Calculated properties

Bi3Sc4Sb (Pm-3m, #221), (100) surface plane | r²SCAN+rVV10 | specific surface energy: 0.70 J m-2
ThZn4Y2O4S5 (P-4m2, #115), (101) surface plane | r2SCAN | specific surface energy: 0.87 J m-2
Gd2KH2S2 (R-3m, #166), (01-18) surface plane | r2SCAN | specific surface energy: 0.58 J m-2
Fe3Al13 (R3c), (11-20) surface, no spin | r2SCAN | specific surface energy: 1.51 J m-2
Pt15OsCo16 (P4/mmm, #123), (100) surface plane | r2SCAN | specific surface energy: 2.09 J m-2
NbTaC2 (P6_3/mmc, #194), (10-11) surface plane | r2SCAN | specific surface energy: 2.67 J m-2
GaZn2Ta (P4/mmm, #123), (001) surface plane | r2SCAN | specific surface energy: 1.80 J m-2
Pd16B3 (C2/c), (31-1) surface | r2SCAN | specific surface energy: 1.73 J m-2
CdSnBi2 (I-42d), (101) surface | r²SCAN+rVV10 | specific surface energy: 0.48 J m-2
Nb2TaO3 (P4/mmm, #123), (102) surface plane | PBEsol | specific surface energy: 2.23 J m-2
ThCr2Si2-type Ni2SmAs2, (001) surface plane, no spin | r2SCAN | specific surface energy: 1.07 J m-2
Zr3Sc13N16 (I4/mmm, #139), (001) surface plane | r2SCAN | specific surface energy: 1.46 J m-2
CrSc22GdTe12S24 (Pmm2, #25), (010) surface plane | r²SCAN+rVV10 | specific surface energy: 0.56 J m-2
GaIr4Sc5 (Cmmm, #65), (110) surface plane | r2SCAN | specific surface energy: 1.86 J m-2
Zr15HgPb16O48 (R3, #146), (01-12) surface plane | r2SCAN (remark: may be polar) | specific surface energy: 0.88 J m-2
Cu3Li (P6_3/mmc, #194), (10-12) surface plane | r2SCAN | specific surface energy: 1.31 J m-2